Compound; Symmetry; Case; experiment; Functional; Remark; Result
Pt2Si; I4/mmm; +0.5% biaxial strain in the (001) plane; -; DFT-PBE; -; lowest optical-branch frequency at the BZ center (negative for an imaginary mode) 135.4 cm-1
CoPd2Ni; Pmm2; -; -; DFT-PBE; -; magnetic moment 0.8 μB/atom
ordered Ba0.5Sr0.5Au5; P6/mmm, #191; -; -; PBEsol+D3(BJ); -; density of states within about 0.4 eV of the Fermi energy 0.372 states/eV per atom
Ca2PdVO5; P-1, #2; -; -; DFT (r2SCAN); -; magnetic moment 0.1 μB/atom
Ba2LaRuO6; C2/m, #12; at a pressure of 5 GPa; -; WC; -; magnetic moment 0.3 μB/atom
SrSnO3; P4/mbm, #127; (001) in-plane biaxial strain of -1.5%; SrSnO3 (Pnma): optical gap 3.88 eV (298 K, direct allowed transition, undoped, UV-visible absorption); DFT-PBE; -; calculated energy band gap 1.6 eV
ordered Hf0.5Zr0.5C; P4/mmm, #123; +1% strain along [001], no Poisson relaxation; -; DFT-PBE; -; "⟨d_NN⟩ 2.341 Å; d_min(Hf–first shell) 2.341 Å; maximum first-shell Hf–neighbour separation r_max 2.363 Å"
B5P2As2Sb; Imm2, #44; -; -; GFN1-xTB (tight binding); -; "Hill-averaged shear modulus G_H 117.4 GPa; modulus of elasticity (Hill average) 279.9 GPa; Poisson's ratio (Voigt–Reuss–Hill average) 0.192; empirical-model Hv 17.72 GPa; aggregate compressional wave velocity V_P 7.962 km/s; transverse elastic wave velocity in the polycrystal 4.914 km/s"
TiMnB3C; Pbam, #55; -; -; DFT-PBE; -; "unit-cell edge length a 5.377 Å; b lattice parameter 11.11 Å; lattice parameter c 3.246 Å"
NaH; Fm-3m; -; -; DFT-PBE; -; ε_s 10
ordered Ga0.25Al0.75As; Amm2, #38; +2.4% equibiaxial strain in (100), other strain components zero; -; DFT-PBEsol; -; lowest optical-branch frequency at the BZ center (negative for an imaginary mode) 67.61 cm-1
cubic Ag2O; -; applied [001]–[110] shear of +1.2%; -; DFT-PBEsol; -; "energy difference ΔE with respect to the unstrained lattice -0.047 meV/atom; τ_shear -0.047 GPa"
GaBAsP; R3m; +0.75% uniaxial strain along [1-100]; -; rev-vdW-DF2; -; lowest optical-branch frequency at the BZ center (negative for an imaginary mode) 96.89 cm-1
YN; Fm-3m, #225; in the LuN lattice; -; PET-MAD-S 1.6 (machine-learned potential); without LO-TO splitting; maximum zone-center phonon frequency (no LO-TO splitting) 325 cm-1
ordered GdGe0.5Si1.5; Pnma, #62; -; -; PBE+U; -; formation energy -0.5 eV/atom
AgCu2Sn; F-43m, #216; -; -; revPBE; -; formation energy 0.1 eV/atom